Relaxed structures from a DFT study of N on O's site near the interface of monoclinic HfO2(001) on amorphous SiO2

They can include metastable forms and reference structures, such as a clean host or a free molecule. Learned potentials proposed many of the starting structures, and made any amorphous part.

A periodic cell (Hf50NO177Si39, charge -3), relaxed in r2SCAN:
267
Lattice="11.4649 0 0 0.1224 11.5557 0 0 0 26.6217" pbc="T T T"
O 10.57 1.784 0.097
O 0.481 4.105 0.071
O 2.874 8.628 0.068
O 7.938 8.834 0.096
O 3.478 11.286 0.081
O 1.166 6.718 0.187
O 6.068 4.169 0.312
N 2.797 2.339 0.497
O 9.609 5.306 0.54
O 0.584 9.298 0.515
O 7.5 0.22 0.638
O 5.462 7.042 0.737
Hf 5.705 11.439 0.679
Hf 3.556 6.788 0.959
Hf 9.987 9.029 0.978
Hf 0.876 2.269 1.226
Hf 7.678 4.498 1.244
Hf 9.16 0.825 1.419
Hf 4.587 3.148 1.354
Hf 2.413 10.118 1.539
Hf 0.113 5.588 1.601
Hf 6.816 8.014 1.692
O 1.168 0.295 1.766
O 8.299 2.699 1.772
O 3.608 4.941 1.793
O 5.843 9.753 1.88
O 10.611 7.364 1.987
O 5.455 1.449 2.348
O 10.131 10.697 2.381
O 7.743 6.201 2.45
O 0.915 3.797 2.564
O 3.295 8.362 2.554
O 8.607 8.698 2.719
O 10.809 1.752 2.769
O 6.342 4.059 2.846
O 1.654 6.302 2.82
O 3.835 10.975 2.799
O 8.16 0.591 3.296
O 3.568 2.893 3.278
O 10.329 5.138 3.251
O 1.25 9.749 3.271
O 5.886 7.606 3.496
Hf 0.214 0.021 3.657
Hf 7.136 2.324 3.689
Hf 2.616 4.657 3.717
Hf 9.481 6.99 3.717
Hf 4.831 9.377 3.755
Hf 3.97 1.071 4.043
Hf 1.767 7.957 4.13
Hf 8.663 10.329 4.108
Hf 10.858 3.356 4.169
Hf 6.326 5.704 4.181
O 1.931 0.82 4.399
O 6.648 10.067 4.446
O 8.849 3.06 4.496
O 4.323 5.433 4.471
O 11.218 7.591 4.547
O 5.873 1.333 5.031
O 10.544 10.575 5.041
O 1.315 3.655 5.108
O 8.223 5.951 5.113
O 3.646 8.275 5.154
O 11.151 1.489 5.357
O 6.595 3.798 5.383
O 2.061 6.102 5.407
O 8.942 8.411 5.365
O 4.37 10.748 5.353
O 3.598 2.031 5.921
O 1.358 8.985 5.922
O 10.496 4.377 5.981
O 8.279 11.29 5.954
O 5.955 6.603 6.058
Hf 1.591 1.754 6.301
Hf 10.84 8.646 6.343
Hf 6.271 10.982 6.316
Hf 8.47 4.037 6.374
Hf 3.927 6.371 6.382
Hf 9.886 0.461 6.746
Hf 5.332 2.762 6.737
Hf 0.766 5.088 6.792
Hf 7.697 7.362 6.798
Hf 3.105 9.668 6.755
O 2.128 11.453 7.035
O 8.943 2.233 7.12
O 4.338 4.536 7.105
O 6.707 9.142 7.084
O 11.305 6.88 7.21
O 6.194 1.048 7.668
O 1.649 3.37 7.708
O 10.877 10.287 7.651
O 8.586 5.657 7.765
O 4.002 7.968 7.762
O 4.769 10.52 7.936
O 0.11 1.303 7.957
O 6.989 3.636 7.972
O 2.442 5.942 8.031
O 9.345 8.208 8.029
O 4.271 2.459 8.543
O 2.003 9.308 8.511
O 8.872 0.12 8.588
O 11.214 4.774 8.64
O 6.666 7.074 8.658
Hf 5.66 8.819 8.947
Hf 1.074 11.124 8.885
Hf 7.883 1.882 9.037
Hf 3.317 4.227 8.974
Hf 10.221 6.527 9.082
Hf 4.709 0.619 9.295
Hf 0.176 2.929 9.379
Hf 7.116 5.225 9.419
Hf 9.388 9.838 9.372
Hf 2.49 7.559 9.458
O 2.696 0.237 9.666
O 9.652 2.665 9.694
O 7.4 9.536 9.714
O 5.044 4.998 9.792
O 0.521 7.14 9.915
O 6.557 0.72 10.247
O 11.278 10.122 10.221
O 2.072 3.161 10.309
O 8.959 5.467 10.433
O 4.409 7.74 10.39
O 7.148 3.484 10.497
O 5.132 10.201 10.525
O 0.439 1.002 10.555
O 2.777 5.609 10.645
O 9.698 7.949 10.731
O 4.342 1.586 11.079
O 2.107 8.834 11.122
O 8.992 10.894 11.174
O 11.275 3.806 11.275
Hf 2.35 1.194 11.511
Hf 9.117 3.477 11.525
O 6.681 6.136 11.507
Hf 4.704 5.886 11.611
Hf 7.073 10.42 11.62
Hf 0.118 8.246 11.718
Hf 6.278 2.15 11.774
Hf 3.86 9.443 11.902
Hf 10.759 11.531 11.856
Hf 1.548 4.538 12.033
Hf 8.432 6.951 12.302
O 7.54 8.7 12.352
O 3.041 11.126 12.364
O 5.047 3.851 12.453
O 1.445 6.889 12.608
O 11.045 9.831 12.748
O 9.706 1.604 12.896
O 2.576 2.849 12.853
O 7.268 0.544 12.973
O 9.309 4.88 13.047
O 4.008 7.7 13.021
O 5.471 10.44 13.114
O 0.726 0.638 13.166
O 7.584 3.018 13.17
O 10.47 7.021 13.158
O 3.277 5.373 13.272
Si 4.066 3.05 13.482
O 4.833 1.551 13.609
Si 2.719 6.862 13.589
Si 8.279 1.64 13.672
O 0.47 4.745 13.666
Si 10.544 5.505 13.881
Si 5.071 0.014 14.234
O 8.062 6.873 14.331
O 1.626 9.794 14.287
Si 0.848 11.259 14.463
O 3.958 3.491 15.002
O 2.322 7.366 15.094
O 3.949 11.014 15.085
O 10.813 11.004 15.089
O 8.239 1.61 15.318
O 6.132 0.202 15.441
O 10.36 5.312 15.505
Si 1.626 8.759 15.542
O 8.969 9.079 15.503
O 1.533 0.377 15.732
Si 8.232 7.627 15.71
O 11.539 8.611 15.965
Si 10.352 9.733 15.984
Si 6.913 1.35 16.241
Si 2.919 11.084 16.299
Si 4.63 3.549 16.442
O 6.783 7.835 16.395
O 6.024 2.709 16.461
O 2.459 9.562 16.7
O 4.79 5.126 16.763
Si 10.242 5.812 17.022
O 9.043 6.889 16.953
O 3.527 2.94 17.458
O 0.163 6.501 17.518
O 10.182 10.249 17.499
O 3.42 0.28 17.584
O 4.584 7.683 17.639
O 7.221 0.763 17.726
Si 6.098 8.291 17.759
Si 4.212 6.12 17.901
O 6.329 9.878 17.866
O 2.632 5.964 18.106
O 9.996 4.668 18.203
Si 3.082 1.675 18.336
O 1.504 1.709 18.669
Si 1.201 6.337 18.73
Si 7.032 11.061 18.716
Si 10.052 10.553 19.058
O 4.976 5.639 19.244
O 6.656 7.675 19.171
O 10.743 0.351 19.392
O 8.461 10.665 19.4
O 1.318 7.697 19.581
O 3.976 1.741 19.667
Si 10.701 4.365 19.66
O 0.654 5.155 19.694
Si 0.379 1.45 19.81
O 10.75 9.371 19.928
O 5.931 11.36 19.861
O 11.002 2.813 19.962
Si 6.137 6.417 20.045
O 7.386 5.445 20.309
O 1.829 10.107 20.419
Si 0.739 8.894 20.475
Si 4.816 0.791 20.66
O 9.798 4.857 20.916
O 1.171 0.98 21.166
O 5.846 1.724 21.466
Si 8.33 5.012 21.549
O 5.455 6.815 21.47
O 3.795 11.551 21.525
Si 2.194 11.223 21.559
O 5.23 4.195 21.962
O 0.588 8.441 22.026
O 7.756 3.587 22.127
Si 6.25 2.996 22.36
Si 5.023 5.692 22.564
O 8.293 6.193 22.678
O 1.721 10.58 22.985
O 3.532 5.827 23.101
Si 0.748 9.309 23.392
O 6.004 5.825 23.838
O 6.084 2.443 23.869
O 10.762 9.799 23.872
Si 7.391 6.605 23.992
O 7.105 8.167 24.24
O 10.132 0.687 24.306
O 11.288 2.94 24.431
O 1.687 4.694 24.371
O 8.285 10.393 24.463
O 3.583 1.351 24.567
Si 3.215 5.139 24.559
O 1.321 8.396 24.588
O 4.155 3.844 24.799
O 10.669 5.455 24.75
Si 9.814 10.748 24.77
Si 4.825 2.38 24.883
Si 0.317 4.337 25.084
Si 11.149 1.543 25.2
O 8.133 6.016 25.301
Si 7.276 9.416 25.292
O 1.159 0.908 25.539
O 3.479 6.157 25.723
O 5.954 10.214 25.695
Si 9.675 6.201 25.79
Si 2.768 1.077 25.975
O 10.136 7.715 25.981
Si 1.37 8.205 26.198
O 5.314 1.804 26.327
O 9.999 10.727 26.375

A periodic cell (Hf50NO177Si39, charge -2, net moment 1 μB), relaxed in r2SCAN:
267
Lattice="11.4649 0 0 0.1224 11.5557 0 0 0 26.6217" pbc="T T T"
O 10.553 1.79 0.093
O 0.484 4.1 0.062
O 2.878 8.622 0.066
O 7.941 8.835 0.097
O 3.471 11.282 0.08
O 1.169 6.714 0.191
O 6.067 4.165 0.315
N 2.801 2.333 0.508
O 9.613 5.301 0.542
O 0.587 9.293 0.51
O 7.495 0.217 0.637
O 5.474 7.037 0.723
Hf 5.703 11.433 0.665
Hf 3.568 6.782 0.941
Hf 9.991 9.023 0.97
Hf 0.873 2.262 1.211
Hf 7.68 4.494 1.238
Hf 9.159 0.816 1.406
Hf 4.586 3.145 1.351
Hf 2.411 10.111 1.53
Hf 0.115 5.581 1.591
Hf 6.819 8.011 1.683
O 1.163 0.286 1.764
O 8.294 2.693 1.776
O 3.611 4.944 1.8
O 5.84 9.747 1.88
O 10.615 7.36 1.992
O 5.454 1.446 2.352
O 10.13 10.692 2.385
O 7.744 6.196 2.452
O 0.915 3.79 2.558
O 3.292 8.354 2.553
O 8.609 8.69 2.718
O 10.808 1.747 2.765
O 6.345 4.058 2.85
O 1.643 6.293 2.832
O 3.83 10.968 2.798
O 10.325 5.128 3.248
O 8.155 0.581 3.29
O 3.568 2.889 3.282
O 1.248 9.739 3.271
O 5.88 7.596 3.49
Hf 0.215 0.013 3.644
Hf 7.135 2.313 3.675
Hf 2.616 4.651 3.71
Hf 9.483 6.98 3.707
Hf 4.827 9.366 3.744
Hf 3.971 1.064 4.029
Hf 1.766 7.949 4.122
Hf 8.665 10.322 4.093
Hf 10.858 3.35 4.153
Hf 6.321 5.701 4.173
O 1.931 0.815 4.4
O 6.648 10.051 4.447
O 8.848 3.05 4.499
O 4.323 5.422 4.483
O 11.217 7.579 4.555
O 5.868 1.325 5.03
O 10.543 10.563 5.041
O 1.309 3.646 5.109
O 8.22 5.939 5.117
O 3.643 8.264 5.155
O 11.148 1.48 5.354
O 6.592 3.791 5.39
O 2.059 6.09 5.417
O 8.94 8.398 5.37
O 4.369 10.737 5.352
O 3.596 2.03 5.923
O 1.358 8.976 5.926
O 8.278 11.294 5.939
O 10.494 4.375 5.976
O 5.956 6.602 6.062
Hf 1.589 1.748 6.29
Hf 10.843 8.631 6.338
Hf 6.275 10.972 6.298
Hf 8.472 4.047 6.352
Hf 3.927 6.366 6.378
Hf 9.896 0.435 6.719
Hf 5.322 2.756 6.719
Hf 3.105 9.661 6.744
Hf 0.767 5.073 6.785
Hf 7.699 7.355 6.792
O 2.126 11.447 7.035
O 8.945 2.229 7.122
O 4.348 4.533 7.121
O 6.711 9.135 7.092
O 11.305 6.865 7.221
O 10.878 10.283 7.648
O 6.207 1.051 7.659
O 1.652 3.362 7.713
O 8.579 5.655 7.771
O 4.004 7.965 7.766
O 4.776 10.524 7.934
O 0.103 1.298 7.957
O 7.006 3.632 7.982
O 2.443 5.932 8.039
O 9.348 8.202 8.033
O 4.283 2.447 8.549
O 2.006 9.305 8.513
O 8.846 0.101 8.551
O 11.18 4.737 8.635
O 6.668 7.059 8.676
Hf 7.896 1.881 8.949
Hf 5.666 8.816 8.941
Hf 1.082 11.12 8.878
Hf 3.321 4.219 8.972
Hf 10.224 6.519 9.076
Hf 4.712 0.61 9.288
Hf 0.173 2.911 9.375
Hf 7.115 5.215 9.425
Hf 9.388 9.838 9.36
Hf 2.494 7.557 9.452
O 2.705 0.248 9.662
O 7.4 9.539 9.72
O 9.643 2.543 9.78
O 5.069 4.954 9.821
O 0.525 7.121 9.916
O 6.586 0.786 10.244
O 11.271 10.123 10.213
O 2.051 3.163 10.306
O 8.961 5.431 10.429
O 4.419 7.738 10.393
O 7.231 3.403 10.507
O 5.141 10.218 10.52
O 0.454 0.993 10.553
O 2.801 5.601 10.642
O 9.695 7.934 10.732
O 4.341 1.589 11.08
O 2.109 8.834 11.119
O 8.984 10.935 11.154
O 11.264 3.827 11.271
Hf 2.339 1.196 11.516
O 6.696 6.124 11.517
Hf 9.156 3.529 11.569
Hf 4.707 5.899 11.618
Hf 7.073 10.433 11.611
Hf 0.12 8.243 11.711
Hf 6.215 2.166 11.792
Hf 10.763 11.525 11.846
Hf 3.861 9.448 11.898
Hf 1.549 4.556 12.029
Hf 8.43 6.977 12.326
O 7.543 8.723 12.358
O 3.034 11.128 12.357
O 5.032 3.848 12.468
O 1.455 6.876 12.588
O 11.027 9.826 12.732
O 2.561 2.862 12.848
O 7.242 0.592 12.939
O 9.675 1.62 12.859
O 4.007 7.705 13.017
O 7.588 3.041 13.14
O 9.333 4.896 13.071
O 5.467 10.462 13.102
O 0.715 0.646 13.161
O 10.481 7.036 13.163
O 3.285 5.377 13.275
Si 4.035 3.07 13.508
O 4.812 1.567 13.608
Si 2.717 6.867 13.589
Si 8.265 1.662 13.671
O 0.479 4.755 13.666
Si 10.568 5.534 13.907
Si 5.053 0.024 14.236
O 8.074 6.893 14.337
O 1.612 9.806 14.279
Si 0.841 11.273 14.467
O 3.92 3.492 15.027
O 2.305 7.379 15.082
O 3.933 11.022 15.078
O 10.799 11.018 15.071
O 8.224 1.626 15.307
O 6.129 0.214 15.423
O 10.384 5.342 15.521
Si 1.613 8.773 15.539
O 8.958 9.099 15.514
O 1.525 0.39 15.731
Si 8.232 7.643 15.727
O 11.526 8.627 15.956
Si 10.345 9.755 15.988
Si 6.9 1.357 16.242
Si 2.912 11.097 16.303
O 6.012 2.717 16.447
O 6.777 7.836 16.395
Si 4.617 3.559 16.46
O 2.45 9.573 16.694
O 4.787 5.138 16.758
Si 10.253 5.835 17.045
O 9.045 6.902 16.96
O 3.528 2.953 17.486
O 0.167 6.534 17.537
O 10.194 10.288 17.495
O 3.424 0.295 17.576
O 4.582 7.691 17.64
O 7.211 0.767 17.721
Si 6.095 8.296 17.764
Si 4.213 6.128 17.906
O 6.332 9.883 17.859
O 2.633 5.969 18.104
O 10.008 4.683 18.211
Si 3.082 1.679 18.353
O 1.505 1.702 18.68
Si 1.211 6.352 18.745
Si 7.032 11.063 18.717
Si 10.058 10.565 19.062
O 4.985 5.642 19.241
O 6.659 7.679 19.172
O 10.742 0.36 19.417
O 8.464 10.67 19.392
O 1.343 7.711 19.592
O 3.979 1.734 19.68
Si 10.711 4.376 19.672
O 0.662 5.169 19.704
Si 0.384 1.457 19.828
O 10.758 9.37 19.911
O 5.932 11.355 19.863
O 11.014 2.824 19.97
Si 6.144 6.419 20.047
O 7.393 5.449 20.311
O 1.828 10.123 20.428
Si 0.745 8.906 20.477
Si 4.822 0.785 20.672
O 9.806 4.866 20.924
O 1.179 0.992 21.184
O 5.857 1.717 21.471
O 5.459 6.813 21.47
O 3.801 11.55 21.541
Si 8.335 5.012 21.552
Si 2.198 11.231 21.574
O 5.238 4.191 21.961
O 0.582 8.452 22.026
O 7.763 3.586 22.128
Si 6.259 2.993 22.36
Si 5.026 5.687 22.561
O 8.293 6.189 22.686
O 1.72 10.585 22.998
O 3.532 5.818 23.094
Si 0.749 9.309 23.395
O 5.999 5.823 23.842
O 6.088 2.442 23.872
O 10.764 9.79 23.891
Si 7.389 6.599 23.995
O 7.109 8.162 24.243
O 10.133 0.682 24.304
O 11.273 2.944 24.422
O 1.687 4.684 24.363
Si 3.214 5.13 24.549
O 8.284 10.394 24.469
O 3.581 1.348 24.568
O 1.325 8.387 24.585
O 10.671 5.46 24.749
O 4.154 3.838 24.805
Si 9.814 10.747 24.774
Si 4.827 2.376 24.879
Si 0.315 4.336 25.074
Si 11.138 1.551 25.196
O 8.128 6.011 25.309
Si 7.277 9.411 25.289
O 1.152 0.935 25.562
O 3.475 6.149 25.716
O 5.951 10.204 25.696
Si 9.673 6.196 25.789
Si 2.77 1.079 25.976
O 10.135 7.709 25.988
Si 1.374 8.198 26.192
O 5.311 1.798 26.327
O 9.996 10.731 26.382

A periodic cell (Hf50NO177Si39, charge -1), relaxed in r2SCAN:
267
Lattice="11.4649 0 0 0.1224 11.5557 0 0 0 26.6217" pbc="T T T"
O 10.549 1.791 0.089
O 0.486 4.096 0.058
O 2.885 8.616 0.065
O 7.945 8.834 0.098
O 3.468 11.277 0.08
O 1.178 6.71 0.196
O 6.064 4.16 0.321
N 2.801 2.327 0.508
O 9.616 5.296 0.546
O 0.592 9.288 0.504
O 7.494 0.217 0.633
Hf 5.704 11.427 0.649
O 5.486 7.03 0.714
Hf 3.58 6.776 0.924
Hf 9.997 9.017 0.961
Hf 0.872 2.258 1.2
Hf 7.682 4.49 1.234
Hf 4.583 3.139 1.345
Hf 9.161 0.81 1.394
Hf 2.412 10.104 1.521
Hf 0.117 5.575 1.582
Hf 6.824 8.01 1.675
O 1.162 0.28 1.764
O 8.292 2.687 1.779
O 3.613 4.943 1.806
O 5.84 9.742 1.882
O 10.622 7.356 1.996
O 5.454 1.444 2.356
O 10.13 10.688 2.386
O 7.746 6.193 2.454
O 0.916 3.784 2.556
O 3.291 8.346 2.554
O 8.612 8.684 2.718
O 10.808 1.742 2.762
O 1.634 6.283 2.844
O 3.827 10.96 2.801
O 6.351 4.055 2.857
O 10.321 5.119 3.244
O 8.151 0.571 3.284
O 3.563 2.881 3.28
O 1.246 9.729 3.269
O 5.876 7.585 3.486
Hf 0.216 0.004 3.631
Hf 7.136 2.302 3.664
Hf 2.617 4.644 3.702
Hf 9.486 6.971 3.696
Hf 4.825 9.356 3.734
Hf 3.973 1.057 4.018
Hf 10.858 3.344 4.139
Hf 1.766 7.942 4.112
Hf 8.666 10.317 4.079
Hf 6.32 5.698 4.165
O 1.932 0.805 4.403
O 8.848 3.04 4.505
O 4.324 5.406 4.496
O 6.651 10.035 4.451
O 11.218 7.566 4.562
O 5.866 1.315 5.031
O 10.542 10.55 5.041
O 1.304 3.635 5.112
O 8.218 5.929 5.119
O 3.642 8.251 5.157
O 11.147 1.469 5.351
O 6.593 3.783 5.403
O 2.06 6.077 5.426
O 8.939 8.386 5.374
O 4.371 10.725 5.353
O 3.596 2.031 5.921
O 1.359 8.971 5.925
O 8.278 11.301 5.927
O 10.494 4.377 5.968
O 5.958 6.601 6.066
Hf 1.59 1.74 6.277
Hf 8.478 4.052 6.337
Hf 10.846 8.62 6.329
Hf 6.279 10.962 6.284
Hf 3.929 6.357 6.374
Hf 9.905 0.415 6.696
Hf 5.317 2.746 6.708
Hf 3.105 9.652 6.733
Hf 0.769 5.058 6.777
Hf 7.703 7.346 6.782
O 2.13 11.441 7.038
O 8.967 2.233 7.133
O 4.362 4.53 7.145
O 6.716 9.125 7.104
O 11.309 6.853 7.232
O 10.879 10.277 7.643
O 6.212 1.048 7.658
O 1.653 3.354 7.719
O 8.575 5.653 7.776
O 4.004 7.959 7.771
O 4.78 10.521 7.934
O 0.099 1.291 7.956
O 7.018 3.626 8.003
O 2.444 5.92 8.049
O 9.35 8.194 8.037
O 8.825 0.079 8.522
O 2.006 9.296 8.511
O 4.283 2.431 8.553
O 11.153 4.705 8.632
O 6.667 7.033 8.695
Hf 7.912 1.871 8.897
Hf 5.667 8.806 8.935
Hf 1.086 11.11 8.868
Hf 3.32 4.206 8.971
Hf 10.232 6.513 9.062
Hf 4.707 0.594 9.278
Hf 9.382 9.833 9.346
Hf 0.163 2.89 9.367
Hf 7.103 5.202 9.429
Hf 2.495 7.553 9.445
O 2.708 0.245 9.668
O 7.395 9.53 9.728
O 9.637 2.434 9.873
O 5.095 4.891 9.864
O 0.529 7.104 9.919
O 11.259 10.119 10.203
O 6.593 0.83 10.253
O 2.024 3.165 10.308
O 8.961 5.38 10.413
O 4.427 7.726 10.398
O 0.46 0.984 10.546
O 7.331 3.287 10.539
O 5.137 10.223 10.513
O 2.826 5.591 10.64
O 9.689 7.91 10.735
O 4.32 1.604 11.08
O 2.109 8.842 11.111
O 8.968 10.951 11.139
O 11.254 3.864 11.266
Hf 2.316 1.197 11.523
O 6.713 6.11 11.534
Hf 9.215 3.621 11.588
Hf 4.71 5.915 11.627
Hf 7.062 10.447 11.598
Hf 0.116 8.248 11.705
Hf 6.134 2.184 11.79
Hf 10.752 11.527 11.825
Hf 3.852 9.459 11.897
Hf 1.558 4.579 12.029
Hf 8.42 7.018 12.365
O 7.535 8.749 12.377
O 3.031 11.138 12.365
O 5.007 3.838 12.493
O 1.464 6.875 12.569
O 11.006 9.831 12.714
O 9.642 1.645 12.8
O 2.536 2.875 12.848
O 7.209 0.657 12.881
O 4.005 7.717 13.017
O 0.696 0.653 13.144
O 7.608 3.064 13.053
O 9.361 4.922 13.099
O 5.465 10.486 13.088
O 10.491 7.062 13.174
O 3.291 5.389 13.275
Si 3.995 3.078 13.54
O 4.774 1.573 13.618
Si 8.25 1.695 13.645
Si 2.714 6.88 13.591
O 0.49 4.776 13.666
Si 10.598 5.575 13.938
Si 5.031 0.023 14.24
O 1.596 9.812 14.265
O 8.09 6.919 14.357
Si 0.833 11.282 14.457
O 3.872 3.499 15.052
O 2.286 7.389 15.074
O 3.934 10.991 15.087
O 10.789 11.033 15.055
O 8.201 1.663 15.271
O 6.137 0.224 15.392
O 10.412 5.378 15.542
Si 1.59 8.783 15.533
O 8.937 9.133 15.542
O 1.532 0.405 15.704
Si 8.232 7.666 15.757
O 11.499 8.633 15.932
Si 10.337 9.78 15.992
Si 6.888 1.37 16.229
Si 2.9 11.101 16.305
O 5.991 2.722 16.423
O 6.77 7.828 16.407
Si 4.599 3.57 16.477
O 2.416 9.585 16.692
O 4.782 5.148 16.757
O 9.056 6.925 16.977
Si 10.269 5.864 17.073
O 3.524 2.962 17.51
O 10.232 10.329 17.494
O 3.422 0.306 17.564
O 0.178 6.57 17.56
O 4.575 7.703 17.644
O 7.21 0.774 17.698
Si 6.088 8.307 17.773
O 6.331 9.895 17.841
Si 4.217 6.138 17.914
O 2.639 5.971 18.112
O 10.023 4.703 18.223
Si 3.078 1.678 18.367
O 1.501 1.688 18.686
Si 7.034 11.07 18.705
Si 1.226 6.368 18.765
Si 10.068 10.577 19.067
O 5.002 5.649 19.237
O 6.654 7.7 19.182
O 8.469 10.673 19.369
O 10.737 0.37 19.454
O 1.373 7.726 19.608
O 3.979 1.725 19.687
Si 10.724 4.39 19.688
O 0.672 5.186 19.719
Si 0.388 1.464 19.85
O 10.766 9.369 19.898
O 5.937 11.36 19.851
O 11.028 2.838 19.975
Si 6.153 6.43 20.053
O 7.407 5.467 20.315
O 1.827 10.143 20.435
Si 0.753 8.918 20.48
Si 4.83 0.781 20.676
O 9.815 4.873 20.937
O 1.193 1.008 21.202
O 5.87 1.714 21.467
O 5.462 6.814 21.475
Si 8.342 5.017 21.559
Si 2.206 11.24 21.587
O 3.813 11.547 21.551
O 5.242 4.187 21.955
O 0.58 8.464 22.027
O 7.768 3.588 22.126
Si 6.265 2.991 22.356
Si 5.029 5.682 22.557
O 8.298 6.185 22.701
O 1.727 10.589 23.009
O 3.533 5.809 23.088
Si 0.756 9.312 23.398
O 5.997 5.812 23.844
O 6.088 2.44 23.868
O 10.774 9.788 23.908
Si 7.385 6.589 24.002
O 7.107 8.152 24.249
O 10.129 0.681 24.304
O 11.274 2.941 24.416
O 1.685 4.687 24.36
Si 3.215 5.122 24.539
O 8.287 10.387 24.47
O 3.581 1.34 24.566
O 1.332 8.379 24.583
O 10.666 5.454 24.749
O 4.149 3.829 24.809
Si 9.815 10.746 24.776
Si 4.827 2.37 24.872
Si 0.314 4.333 25.067
Si 11.135 1.55 25.19
O 8.12 6.005 25.324
Si 7.28 9.404 25.285
O 1.148 0.936 25.569
O 3.48 6.141 25.709
O 5.952 10.196 25.695
Si 9.669 6.188 25.789
Si 2.769 1.075 25.972
O 10.136 7.7 25.993
Si 1.381 8.192 26.187
O 5.309 1.792 26.325
O 9.993 10.734 26.388
